First-principles data

* Ca$_{4}$N$_{2}$S (space group Cmcm, No. 63): r2SCAN ⟨q$_{Bader}$⟩(Ca) 1.41 e, ⟨q$_{Bader}$⟩(N) -2.04 e, ⟨q$_{Bader}$⟩(S) -1.56 e
* WTe$_{2}$ (space group R3m, No. 160): r2SCAN+rVV10 ⟨q$_{Bader}$⟩(W) 0.73 e, ⟨q$_{Bader}$⟩(Te) -0.36 e
* CuSc$_{8}$Te$_{3}$ (space group Pm, No. 6): r2SCAN ⟨q$_{Bader}$⟩(Sc) 0.96 e, ⟨q$_{Bader}$⟩(Cu) -2.60 e, ⟨q$_{Bader}$⟩(Te) -1.70 e
* pyrite-type MnSe2 (space group Pa-3): r2SCAN ⟨q$_{Bader}$⟩(Mn) 1.16 e, ⟨q$_{Bader}$⟩(Se) -0.58 e
* Bi2FeTiO6 (space group P2_1/c, #14): r2SCAN+U ⟨q$_{Bader}$⟩(Bi) 1.97 e, ⟨q$_{Bader}$⟩(Fe) 1.47 e, ⟨q$_{Bader}$⟩(Ti) 2.36 e, ⟨q$_{Bader}$⟩(O) -1.29 e
* Ir$_{5}$MnV$_{4}$ (space group P4/mmm, No. 123): r2SCAN ⟨q$_{Bader}$⟩(V) 1.20 e, ⟨q$_{Bader}$⟩(Mn) 0.84 e, ⟨q$_{Bader}$⟩(Ir) -1.13 e
* CaTc2O8 (space group P-3m1): r2SCAN+rVV10 ⟨q$_{Bader}$⟩(Ca) 1.69 e, ⟨q$_{Bader}$⟩(Tc) 2.63 e, ⟨q$_{Bader}$⟩(O) -0.87 e
* D022 Ni$_{3}$Cr: r2SCAN ⟨q$_{Bader}$⟩(Cr) 0.85 e, ⟨q$_{Bader}$⟩(Ni) -0.28 e
* Gd$_{2}$MoO$_{12}$Se$_{3}$ (space group P$\bar{1}$, No. 2): r2SCAN ⟨q$_{Bader}$⟩(Gd) 2.28 e, ⟨q$_{Bader}$⟩(Mo) 2.79 e, ⟨q$_{Bader}$⟩(Se) 2.10 e, ⟨q$_{Bader}$⟩(O) -1.14 e
* La$_{3}$NTe$_{3}$ (space group C2/m, No. 12): r2SCAN+rVV10 ⟨q$_{Bader}$⟩(La) 1.79 e, ⟨q$_{Bader}$⟩(N) -1.70 e, ⟨q$_{Bader}$⟩(Te) -1.22 e
* CuKSe (space group P6$_{3}$/mmc, No. 194): r2SCAN ⟨q$_{Bader}$⟩(K) 0.78 e, ⟨q$_{Bader}$⟩(Cu) 0.21 e, ⟨q$_{Bader}$⟩(Se) -1.00 e
* Zn$_{2}$MnP$_{2}$O$_{8}$ (space group P$\bar{1}$, No. 2): r2SCAN+U ⟨q$_{Bader}$⟩(Zn) 1.43 e, ⟨q$_{Bader}$⟩(Mn) 1.59 e, ⟨q$_{Bader}$⟩(P) 3.87 e, ⟨q$_{Bader}$⟩(O) -1.52 e
* NpAuNaSe$_{3}$ (space group Cmcm, No. 63): r2SCAN+rVV10 ⟨q$_{Bader}$⟩(Na) 0.88 e, ⟨q$_{Bader}$⟩(Au) -0.23 e, ⟨q$_{Bader}$⟩(Np) 1.87 e, ⟨q$_{Bader}$⟩(Se) -0.84 e
* Ga$_{3}$Cr$_{4}$Nb$_{2}$C$_{3}$ (space group C2/c, No. 15): r2SCAN ⟨q$_{Bader}$⟩(Nb) 1.41 e, ⟨q$_{Bader}$⟩(Cr) 0.93 e, ⟨q$_{Bader}$⟩(Ga) -0.52 e, ⟨q$_{Bader}$⟩(C) -1.65 e
* CsCm(SeO$_{4}$)$_{2}$ (space group P$\bar{3}$, No. 147): r2SCAN ⟨q$_{Bader}$⟩(Cs) 0.92 e, average Bader charge of Cm 2.30 e, ⟨q$_{Bader}$⟩(Se) 3.00 e, ⟨q$_{Bader}$⟩(O) -1.15 e
* Pa$_{2}$FrF$_{11}$ (space group Ibam, No. 72): r2SCAN ⟨q$_{Bader}$⟩(Fr) 0.98 e, ⟨q$_{Bader}$⟩(Pa) 3.30 e, ⟨q$_{Bader}$⟩(F) -0.69 e
* AlCo$_{2}$La (space group P6$_{3}$/mmc, No. 194): r2SCAN ⟨q$_{Bader}$⟩(La) 1.32 e, ⟨q$_{Bader}$⟩(Co) -1.33 e, ⟨q$_{Bader}$⟩(Al) 1.33 e
* Ga3Al8 (space group C2/m): r2SCAN ⟨q$_{Bader}$⟩(Ga) -0.69 e, ⟨q$_{Bader}$⟩(Al) 0.26 e
* ScNi3B2 (space group Imma): r2SCAN ⟨q$_{Bader}$⟩(Sc) 1.62 e, ⟨q$_{Bader}$⟩(Ni) -0.28 e, ⟨q$_{Bader}$⟩(B) -0.40 e
* GaIrHfMg (space group F$\bar{4}$3m, No. 216): r2SCAN ⟨q$_{Bader}$⟩(Mg) 1.61 e, ⟨q$_{Bader}$⟩(Hf) 1.53 e, ⟨q$_{Bader}$⟩(Ir) -2.44 e, ⟨q$_{Bader}$⟩(Ga) -0.70 e
* CaS$_{2}$O$_{6}$ (space group R3, No. 146): r2SCAN+rVV10 ⟨q$_{Bader}$⟩(Ca) 1.69 e, ⟨q$_{Bader}$⟩(S) 3.30 e, ⟨q$_{Bader}$⟩(O) -1.38 e
* Ga$_{3}$La$_{5}$ (space group I4/mcm, No. 140): r2SCAN ⟨q$_{Bader}$⟩(La) 0.99 e, ⟨q$_{Bader}$⟩(Ga) -1.66 e
* ordered Hf$_{0.5}$Ti$_{0.5}$Zn$_{2}$ (space group F$\bar{4}$3m, No. 216): r2SCAN ⟨q$_{Bader}$⟩(Hf) 1.16 e, ⟨q$_{Bader}$⟩(Ti) 1.02 e, ⟨q$_{Bader}$⟩(Zn) -0.55 e
* C$_{20}$H$_{12}$CuN$_{2}$O$_{4}$ (space group C2/c, No. 15): r2SCAN+rVV10 ⟨q$_{Bader}$⟩(N) -1.32 e, ⟨q$_{Bader}$⟩(H) 0.09 e, ⟨q$_{Bader}$⟩(Cu) 1.15 e, ⟨q$_{Bader}$⟩(C) 0.26 e, ⟨q$_{Bader}$⟩(O) -1.23 e